DFT results

compound & space group & case & method & remark & result \\
\hline
InAl$_7$N$_8$ & Cm & Co$_{Al}$, ordered alloy, Wyckoff position 4b, coordinated by 4 N at an average distance of 1.89 Å & r²SCAN with HSE06 band edges & such peaks were too low in GaN; this method missed its lab check on levels & PL peak position for radiative hole capture by the -1 charge state 1.99 eV \\
A-type La$_2$O$_3$ & - & Ni$_{i}$ & r²SCAN with HSE06 band edges & a lower state may be missing; such peaks were too low in GaN & vertical emission energy for radiative electron capture by the +2 state 1.44 eV \\
cubic Y$_2$O$_3$ & Ia-3 & P$_{i}$ & r²SCAN with HSE06 band edges & a lower state may be missing; such peaks were too low in GaN & PL peak position for radiative hole capture by the -1 charge state 2.08 eV \\
α-GeTe & R3m & Ti$_{i}$ & r²SCAN+rVV10 with HSE06 band edges & a lower state may be missing; such peaks were too low in GaN; this method missed its lab check on levels & PL peak position for radiative hole capture by the +1 charge state 0.38 eV \\
HfZrO4 & Cmmm & interstitial Zn & r²SCAN with HSE06 band edges + a polaron self-interaction correction & a lower state may be missing; such peaks were too low in GaN & PL peak position for radiative hole capture by the +1 charge state 3.78 eV \\
tellurobismuthite (Bi$_2$Te$_3$) & - & B$_{Te}$, 6c site, 3 Bi and 2 Te neighbors at an average distance of 3.36 Å & r²SCAN+rVV10 with HSE06 band edges & such peaks were too low in GaN; this method missed its lab check on levels & PL peak position for radiative hole capture by the +2 charge state 0.32 eV \\
B-Ta$_2$O$_5$ & C2/c & Si$_{O}$, Wyckoff position 4e, coordinated by 2 Ta at 1.91 Å on average & r²SCAN with HSE06 band edges & an unsure finite-size correction; such peaks were too low in GaN & PL peak position for radiative hole capture by the +4 charge state 1.84 eV \\
zircon (ZrSiO$_4$) & - & Au$_{Si}$ & r²SCAN with HSE06 band edges & such peaks were too low in GaN & PL peak position for radiative hole capture by the -2 charge state 2.48 eV \\